Calculations on a C atom (in C7H11NZr; bonded to 3 H and N; one of 2 alike) of the adsorbed product of the step O-H* + O-Zr(C5H5)(NMe2)2* → (O)2Zr(C5H5)(NMe2)* + HNMe2 (earlier: ZrCp(NMe2)3 binds at O-H and loses NMe2 as HNMe2) on amorphous SiO2 with 4.1 OH groups/nm² (θ = 0.69 nm⁻²) with r2SCAN ΔSCF on r2SCAN+rVV10 geometries (remark: its lab check passed, but had no case like this; one small patch, and a learned potential made the glass; the surface is metastable, as it has a lower form; the product may have lower forms) yield a core-level C 1s binding energy (from the vacuum level of the adsorbate-free surface, calibrated to one measured line) of 291.29 eV.